## aqueous acid attack by H3O⁺ on cluster-modeled SiBN (Si(OH)3-NHBH2) with hydrolytic Si-N bond rupture, 3 additional explicit water molecules, 1 M etchant, associative mechanism
DLPNO-CCSD(T)/CBS//B3LYP-D4 plus ωB97M-V/SMD solvation results
remark: this method missed its lab check; probably too high, as the hydronium must stay beside the bond
Gibbs free energy of association of the separated reactants into the reactant complex at 25 °C: 31.4 kJ/mol
relative Gibbs energy of TS1 (Si-O formation, 25 °C, separated reactants taken as zero): 90.4 kJ/mol
free energy of the adduct intermediate relative to the isolated reactants at 25 °C: 72.0 kJ/mol
Gibbs energy change from the separated reactants to transition state 2 (Si–N bond scission accompanied by 2 hydrogen transfers) at 25 °C: 75.0 kJ/mol
relative free energy of the product complex (PC) at 25 °C, with the sum of the isolated reactants set to zero: 2.7 kJ/mol

## aqueous reaction in which H2O2 oxidizes the silicon–silicon bond of SiH2-Si on an edge of the hydrogen-capped ten-silicon cage representing the silicon (100) face, stepwise oxidative pathway, 1 M etchant, 3 added explicit waters
ωB97M-V/SMD//B3LYP-D4 results
remark: this method missed its lab check
Gibbs free energy of association of the separated reactants into the reactant complex at 25 °C: 28.0 kJ/mol
Gibbs free energy of the intermediate (bond intact) relative to the separated reactants at 25 °C: 106.9 kJ/mol
Gibbs free energy of TS2 (Si–O bond formation, Si–Si and O–O bond cleavage) relative to the separated reactants at 25 °C: 129.2 kJ/mol
relative free energy of the product complex (PC) at 25 °C, with the sum of the isolated reactants set to zero: -438.5 kJ/mol

## oxidation of the Si–Si bond in the silicon cluster model SiH2(OH)-SiH2F by HO2⁻ in aqueous solution, stepwise oxidative pathway, 1 M etchant, 3 added explicit waters
DLPNO-CCSD(T)/CBS//B3LYP-D4 plus ωB97M-V/SMD solvation results
remark: this method missed its lab check
Gibbs free energy of association of the separated reactants into the reactant complex at 25 °C: -16.0 kJ/mol
first transition-state Gibbs energy referenced to infinitely separated reactants (silicon–oxygen bond formation and 2 hydrogen transfers, 25 °C): 13.4 kJ/mol
Gibbs free energy of the intermediate (bond intact) relative to the separated reactants at 25 °C: -30.3 kJ/mol
G(TS2) − G(separated reactants) at 25 °C (TS2: Si–O formation, Si–Si and O–O cleavage, 3 H transfers): -14.0 kJ/mol
relative free energy of the product complex (PC) at 25 °C, with the sum of the isolated reactants set to zero: -604.2 kJ/mol

## the aqueous cleavage of the Ge-O bond of Ge(OH)3-OGeH3 (a cluster model of GeO2) by HCl, 3 further explicit waters, etchant at 1 mol/L, its parts already together, associative path
r²SCAN-D4/SMD//B3LYP-D4 results
remark: this method missed its lab check
Gibbs free energy of association of the separated reactants into the reactant complex at 25 °C: 6.8 kJ/mol
Gibbs free energy of the first transition state (Ge-Cl bond formation and H transfer) relative to the separated reactants at 25 °C: 7.6 kJ/mol
free energy of the adduct intermediate relative to the isolated reactants at 25 °C: 12.2 kJ/mol
Gibbs free energy of TS2 (Ge–O bond cleavage) relative to the separated reactants at 25 °C: 31.5 kJ/mol
relative free energy of the product complex (PC) at 25 °C, with the sum of the isolated reactants set to zero: 19.8 kJ/mol

## aqueous cleavage of the Ge-O bond of GeH2(GeH3)-OH (a cluster model of germanium) by HF2⁻, 3 additional explicit water molecules, 1 M etchant, associative mechanism
LC-ωPBE-D3(BJ)/SMD//B3LYP-D4 results
remark: this method missed its lab check
Gibbs free energy of association of the separated reactants into the reactant complex at 25 °C: 21.8 kJ/mol
free energy of the adduct intermediate relative to the isolated reactants at 25 °C: 31.4 kJ/mol
relative free energy of the product complex (PC) at 25 °C, with the sum of the isolated reactants set to zero: 12.5 kJ/mol

## reaction in which Br2 oxidizes the Si-Si bond of the silicon model cluster Si(SiH3)2(OH)-SiH3 in water, one-step oxidation, [etchant] = 1 M, 3 extra explicit H2O
PBE0-D3(BJ)/SMD//B3LYP-D4 results
remark: this method missed its lab check; a structure keeps a stray imaginary mode
Gibbs free energy of association of the separated reactants into the reactant complex at 25 °C: 17.7 kJ/mol

## reaction in water in which peracetic acid oxidizes the Si–Si bond of SiH2F–SiH3 (a molecular model of silicon), stepwise oxidative pathway, 1 M etchant, 3 added explicit waters
PBE0-D3(BJ)/SMD//B3LYP-D4 results
remark: this method missed its lab check
Gibbs free energy of association of the separated reactants into the reactant complex at 25 °C: 24.5 kJ/mol
first transition-state Gibbs energy referenced to infinitely separated reactants (silicon–oxygen bond formation and 2 hydrogen transfers, 25 °C): 33.4 kJ/mol
free energy of the adduct intermediate relative to the isolated reactants at 25 °C: 32.7 kJ/mol
G(TS2) − G(separated reactants) at 25 °C (TS2: Si–O formation, Si–Si and O–O cleavage, 2 H transfers): 61.5 kJ/mol
relative free energy of the product complex (PC) at 25 °C, with the sum of the isolated reactants set to zero: -491.4 kJ/mol

## cleavage of the Ge–O bond by NH3 in water for the Ge(OH)3-OGe(OH)3 cluster model of GeO2, 3 additional explicit water molecules, 1 M etchant, associative mechanism
LC-ωPBE-D3(BJ)/SMD//B3LYP-D4 results
remark: this method missed its lab check
Gibbs free energy of association of the separated reactants into the reactant complex at 25 °C: 14.1 kJ/mol
relative Gibbs energy of TS1 (Ge-N formation, 25 °C, separated reactants taken as zero): 32.6 kJ/mol
ΔG of the first intermediate (adduct) vs. separated reactants at 25 °C: 5.9 kJ/mol
Gibbs energy at 25 °C of the second transition state, where the germanium–oxygen bond forms, referenced to infinitely separated reactants: 35.4 kJ/mol
ΔG(IM2) relative to isolated reactants (adduct, T = 25 °C): 28.5 kJ/mol
G(TS3, 2 H transfers) − ΣG(isolated reactants) at 25 °C: 60.5 kJ/mol